First-principles data

According to r2SCAN, V migration by the vacancy mechanism in Au [Fm-3m] (fcc, on Au's site, paired with a vacancy of Au) has an E_mig for 3D diffusion of 0.91 eV, a highest solute-jump saddle-point energy E_sp of 0.91 eV, a diffusion activation energy Q of 1.31 eV, a formation energy ΔE_f per vacancy of 0.46 eV and a vacancy–solute binding energy (positive values indicate attraction) of 0.06 eV. At the r2SCAN on a learned potential's paths level, aluminum hopping between interstitial positions in FeSi-type PtAl (path: the easiest) shows a migration barrier E_m of 0.14 eV. According to RPA+ on HSE06's orbitals, Fe migration by the interstitial mechanism in BN (hexagonal, charge +1, unpaired electrons: 3) (remark: this method missed its lab check) has a migration barrier in the (0 0 1) plane of 0.35 eV. At the r2SCAN level, V_Rh-mediated Re_Rh diffusion in fcc Rh shows an E_mig for 3D diffusion of 2.67 eV, a highest solute-jump saddle-point energy E_sp of 2.67 eV, a diffusion activation energy Q of 4.49 eV, a formation energy ΔE_f per vacancy of 1.81 eV and a vacancy–solute binding energy (positive values indicate attraction) of -0.01 eV. According to r2SCAN, Zn migration by the interstitial mechanism in HfZrO4 [Pc] (ordered ferroelectric, charge +2) has a migration barrier along [1 0 0] of 1.59 eV, an activation barrier for migration along the (0 1 0) plane (upper bound) of 2.10 eV and an E_m (3D, upper bound) of 3.04 eV. According to RPA+ on r2SCAN's orbitals, Ar migration by the interstitial mechanism in SnO2 (rutile, charge 0) (remark: this method missed its lab check) has a migration barrier along [0 0 1] of 0.21 eV. At the r2SCAN level, tantalum hopping between interstitial positions in α-quartz GeO2 (q=+2, unpaired electrons: 1) (remark: In r2SCAN a form with the displaced host atom further from the guest, or the host further rearranged, lies up to 0.3 eV below the lowest compact form) shows a migration barrier along [0 0 1] of 0.91 eV. According to CCSD(T) embedded in RPA+, sodium hopping between interstitial positions in θ-Al2O3 (q=+1) (remark: this method missed its lab check) has a migration barrier along [0 1 0] of 0.40 eV.